DFT results

compound  symmetry  case  lab value  theory  remark  result
Ba3NiO4  R-3c, #167  nitrogen substitutional on oxygen (next to 6 Ba), on 1 of 16 sublattice sites  -  HSE06  -  computed width of the largest electronic gap close to EF 1.671 eV; computed ε(lowest unoccupied) − ε(highest occupied) 1.671 eV; net spin magnetisation per cell 9 μ_B; maximum local spin moment 1.529 μ_B
LiOsCl6  C2/m, #12  neutral chlorine antisite on the lithium site, simulation box of 32 atoms  -  PBE0  -  computed width of the largest electronic gap close to EF 2.549 eV; computed ε(lowest unoccupied) − ε(highest occupied) 2.549 eV; net spin magnetisation per cell 0.000 μ_B; maximum local spin moment 1.853 μ_B
CsKZnSn  Amm2, #38  rubidium substitutional on potassium, on 1 of 8 sublattice sites  -  HSE12  -  computed width of the largest electronic gap close to EF 0.954 eV; computed ε(lowest unoccupied) − ε(highest occupied) 0.954 eV
NaAgC2  P4/mmm, #123  neutral silver antisite on the sodium site, simulation box of 32 atoms  -  HSE06  -  computed width of the largest electronic gap close to EF 1.724 eV; computed ε(lowest unoccupied) − ε(highest occupied) 1.724 eV
Na2SnF6 (sodium hexafluorostannate)  P-31m, #162  neutral tin antisite on the sodium site, simulation box of 27 atoms  -  HSE06  -  computed width of the largest electronic gap close to EF 4.362 eV; computed ε(lowest unoccupied) − ε(highest occupied) 0.000 eV
Ge6SSeTe4  Pm  -  -  HSE06  -  computed width of the largest electronic gap close to EF 0.388 eV; computed ε(lowest unoccupied) − ε(highest occupied) 0.388 eV
HfSn3O8  Cm, #8  -  -  r2SCAN+D3(BJ)-ATM  -  computed width of the largest electronic gap close to EF 3.058 eV; computed ε(lowest unoccupied) − ε(highest occupied) 3.058 eV
La2SnO5  Pbam  S substituting for O (next to 4 La), 1 in 20  -  r2SCAN0  -  computed width of the largest electronic gap close to EF 3.974 eV; computed ε(lowest unoccupied) − ε(highest occupied) 3.974 eV
tetragonal yttrium niobate  I41/a, #88  bismuth substitutional on niobium, on 1 of 8 sublattice sites  undoped YNbO4 (C2/c): optical gap 4.3 eV (luminescence excitation spectrum)  DD-RSH-CAM  -  computed width of the largest electronic gap close to EF 4.824 eV; computed ε(lowest unoccupied) − ε(highest occupied) 4.824 eV
KAsSe2  Cc, #9  chlorine substitutional on selenium (site 2 of 4), on 1 of 16 sublattice sites  -  HSE06  doubtful  computed width of the largest electronic gap close to EF 1.048 eV
NaAgO  Cmme, #67  magnesium substitutional on silver, on 1 of 8 sublattice sites  -  M11-L  -  computed width of the largest electronic gap close to EF 1.111 eV; computed ε(lowest unoccupied) − ε(highest occupied) 0.000 eV
SrZrO3  C2/m  neutral Zr vacancy, 40-atom cell  -  r2SCAN  -  computed width of the largest electronic gap close to EF 3.042 eV; computed ε(lowest unoccupied) − ε(highest occupied) 0.026 eV